DFT results

According to r2SCAN, ThRhAl in P-62m has a ρ(300 K) for 8 nm × 8 nm wire from r2SCAN of 39.8 μΩ cm.
At the r2SCAN level, Sc3Ir3GeP2 in P-62m shows a ρ(300 K) for 8 nm × 8 nm wire from r2SCAN of 18.1 μΩ cm.
At the r2SCAN level, BaPdBi in P63/mmc shows a ρ(300 K) for 8 nm × 8 nm wire from r2SCAN of 46.8 μΩ cm.
According to r2SCAN, ScGa2 in Imma has a ρ(300 K) for 8 nm × 8 nm wire from r2SCAN of 29.1 μΩ cm.
At the r2SCAN level, BaRh2Al9 in P6/mmm shows a ρ(300 K) for 8 nm × 8 nm wire from r2SCAN of 30.3 μΩ cm.
According to r2SCAN, Pt5ZnP in P4/mmm has a ρ(300 K) for 8 nm × 8 nm wire from r2SCAN of 35.3 μΩ cm.
At the r2SCAN level, Sr2Hg in I4/mmm shows a ρ(300 K) for 8 nm × 8 nm wire from r2SCAN of 31.6 μΩ cm.
At the r2SCAN level, HfReBeB in Amm2 shows a ρ(300 K) for 8 nm × 8 nm wire from r2SCAN of 59.3 μΩ cm.
At the r2SCAN level, Li2Au3Sn in P-3m1 shows a ρ(300 K) for 8 nm × 8 nm wire from r2SCAN of 28.6 μΩ cm.
According to r2SCAN, ScTi2N3 in P-3m1 has a ρ(300 K) for 8 nm × 8 nm wire from r2SCAN of 35.0 μΩ cm.
According to r2SCAN, LaNi in Cmcm has a ρ(300 K) for 8 nm × 8 nm wire from r2SCAN of 38.8 μΩ cm.
According to r2SCAN, BaNi2Ge in P63/mmc has a ρ(300 K) for 8 nm × 8 nm wire from r2SCAN of 19.8 μΩ cm.
According to r2SCAN, ScTiAlB2 in Amm2 has a ρ(300 K) for 8 nm × 8 nm wire from r2SCAN of 30.9 μΩ cm.
At the r2SCAN level, LiYIn2 in Cmcm shows a ρ(300 K) for 8 nm × 8 nm wire from r2SCAN of 39.9 μΩ cm.
At the r2SCAN level, Li2PdGe in F-43m shows a ρ(300 K) for 8 nm × 8 nm wire from r2SCAN of 20.9 μΩ cm.
According to r2SCAN, Zr6TcAs2 in P-62m has a ρ(300 K) for 8 nm × 8 nm wire from r2SCAN of 78.7 μΩ cm.
According to r2SCAN, IrSn2 in Fm-3m has a ρ(300 K) for 8 nm × 8 nm wire from r2SCAN of 28.0 μΩ cm.
At the r2SCAN level, NiSi2P3 in Imm2 shows a ρ(300 K) for 8 nm × 8 nm wire from r2SCAN of 33.3 μΩ cm.
According to r2SCAN, ZrAl3-type Pd3In has a ρ(300 K) for 8 nm × 8 nm wire from r2SCAN of 42.8 μΩ cm.
According to r2SCAN, Li2PtSi in F-43m has a ρ(300 K) for 8 nm × 8 nm wire from r2SCAN of 20.6 μΩ cm.
At the r2SCAN level, Th2AsS in P63/mmc shows a ρ(300 K) for 8 nm × 8 nm wire from r2SCAN of 32.9 μΩ cm.
At the r2SCAN level, Sc3BSb in Pm-3m shows a ρ(300 K) for 8 nm × 8 nm wire from r2SCAN of 70.8 μΩ cm.
According to r2SCAN, ThCoAl in P-62m has a ρ(300 K) for 8 nm × 8 nm wire from r2SCAN of 38.4 μΩ cm.
At the r2SCAN level, LaInSb2 in Cmcm shows a ρ(300 K) for 8 nm × 8 nm wire from r2SCAN of 24.4 μΩ cm.
According to r2SCAN, LaRuSiH in P4/nmm has a ρ(300 K) for 8 nm × 8 nm wire from r2SCAN of 80.8 μΩ cm.
According to r2SCAN, LaAuSiH in P3m1 has a ρ(300 K) for 8 nm × 8 nm wire from r2SCAN of 37.2 μΩ cm.
According to r2SCAN, LuCdIn2 in P4/mmm has a ρ(300 K) for 8 nm × 8 nm wire from r2SCAN of 24.7 μΩ cm.